| Crystal | Symmetry | Case | Theory | Result | experiment |
|---|---|---|---|---|---|
| orthorhombic BrCdHgP | Pmm2 | at 8 GPa | PBEsol | a 4.528 Å; b 4.511 Å; c-axis lattice parameter 4.714 Å; mass density 7.309 g/cm3; average nearest-neighbor distance ⟨dNN⟩ 2.466 Å; distance from cadmium to the closest atom in its first coordination shell 2.425 Å | - |
| MgSnH3 | Cmcm | at 8 GPa | PBEsol | a 3.707 Å; b 11.89 Å; c-axis lattice parameter 4.686 Å; mass density 4.697 g/cm3; average nearest-neighbor distance ⟨dNN⟩ 1.963 Å; distance from tin to the closest atom in its first coordination shell 2.159 Å | - |
| monoclinic ordered Hf0.25Ti0.75Si | Pm | +2% biaxial strain in the (001) plane | r2SCAN | a 5.161 Å; b 3.740 Å; c-axis lattice parameter 6.509 Å; mass density 5.743 g/cm3; average nearest-neighbor distance ⟨dNN⟩ 2.528 Å; distance from titanium to the closest atom in its first coordination shell 2.581 Å | - |
| rhombohedral InN4ScY2 | R3m | +1.2% biaxial strain in the (11-20) plane | PBEsol | a 3.377 Å; c-axis lattice parameter 32.62 Å; mass density 6.146 g/cm3; average nearest-neighbor distance ⟨dNN⟩ 2.341 Å; distance from nitrogen to the closest atom in its first coordination shell 2.274 Å; maximum distance from N to its first-shell neighbors 2.440 Å | - |
| HfNb3N4 | Pmm2 | +0.75% biaxial strain in the (010) plane | PBEsol | a 3.013 Å; b 5.460 Å; c-axis lattice parameter 5.227 Å; mass density 9.910 g/cm3; average nearest-neighbor distance ⟨dNN⟩ 2.200 Å; distance from nitrogen to the closest atom in its first coordination shell 2.186 Å | - |
| monoclinic LuMg8Rb2Sb8Y | C2/m | +1% biaxial strain in the (001) plane | PBEsol | a 15.37 Å; b 9.409 Å; c-axis lattice parameter 11.11 Å; mass density 4.537 g/cm3; average nearest-neighbor distance ⟨dNN⟩ 2.917 Å; distance from magnesium to the closest atom in its first coordination shell 2.798 Å | - |
| orthorhombic CdMgSc2V2 | Cmmm | +0.8% biaxial strain in the (001) plane | PBEsol | a 3.821 Å; b 14.11 Å; c-axis lattice parameter 4.173 Å; mass density 4.850 g/cm3; average nearest-neighbor distance ⟨dNN⟩ 2.742 Å; distance from vanadium to the closest atom in its first coordination shell 2.554 Å | - |
| hexagonal ordered Si0.5Ge0.5 | P-6m2 | - | PBE | a 3.943 Å; c-axis lattice parameter 19.56 Å; mass density 3.811 g/cm3; average nearest-neighbor distance ⟨dNN⟩ 2.411 Å; shortest Si nearest-neighbor distance 2.383 Å | - |
| yuanjiangite (AuSn) | - | +1% uniaxial strain along [1-100] | PBE | a 4.438 Å; c-axis lattice parameter 5.655 Å; mass density 10.97 g/cm3; average nearest-neighbor distance ⟨dNN⟩ 2.871 Å; distance from tin to the closest atom in its first coordination shell 2.915 Å; maximum distance from Sn to its first-shell neighbors 2.918 Å | unstrained AuSn (NiAs type, P63/mmc): a = 4.32, c = 5.53 Å, density 11.6 g/cm³ |
| Bi7Sb | R3m | -2% uniaxial strain along [0001] | PBE | a 9.155 Å; c-axis lattice parameter 11.90 Å; mass density 9.138 g/cm3; average nearest-neighbor distance ⟨dNN⟩ 3.069 Å; distance from bismuth to the closest atom in its first coordination shell 3.033 Å; maximum distance from Bi to its first-shell neighbors 3.105 Å | - |
| trigonal NbS3SeW | P3m1 | - | PBE+D3(BJ) | a 3.250 Å; c-axis lattice parameter 12.19 Å; mass density 6.729 g/cm3; average nearest-neighbor distance ⟨dNN⟩ 2.456 Å; distance from sulfur to the closest atom in its first coordination shell 2.428 Å; maximum distance from S to its first-shell neighbors 2.438 Å | - |
| rhombohedral Li2MnO8Ta3 | R3m | +1% uniaxial strain along [0001] | PBEsol | a 5.930 Å; c-axis lattice parameter 15.67 Å; mass density 7.719 g/cm3; average nearest-neighbor distance ⟨dNN⟩ 2.001 Å; distance from tantalum to the closest atom in its first coordination shell 2.025 Å; maximum distance from Ta to its first-shell neighbors 2.133 Å | - |
| tetragonal Ni10Si2Sm | P4/nmm | - | PBE | a 8.201 Å; c-axis lattice parameter 4.677 Å | - |
| BeBrCl | Ima2 | +2% uniaxial strain along [001] | r²SCAN+D3(BJ) | a 5.352 Å; b 5.356 Å; c-axis lattice parameter 10.23 Å; mass density 2.816 g/cm3; average nearest-neighbor distance ⟨dNN⟩ 2.080 Å; distance from chlorine to the closest atom in its first coordination shell 2.025 Å | - |
| rhombohedral ordered Mg0.75Zn0.25O | R-3m | +1% uniaxial strain along [0001] | PBE | a 3.020 Å; c-axis lattice parameter 29.88 Å; mass density 4.271 g/cm3; average nearest-neighbor distance ⟨dNN⟩ 2.134 Å; distance from oxygen to the closest atom in its first coordination shell 2.121 Å; maximum distance from O to its first-shell neighbors 2.171 Å | - |
| hexagonal NbSe4W | P-6m2 | -4.5% uniaxial strain along [1-100] | r²SCAN+rVV10 | a 3.280 Å; c-axis lattice parameter 13.08 Å; mass density 7.843 g/cm3; average nearest-neighbor distance ⟨dNN⟩ 2.530 Å; distance from selenium to the closest atom in its first coordination shell 2.509 Å; maximum distance from Se to its first-shell neighbors 2.585 Å | - |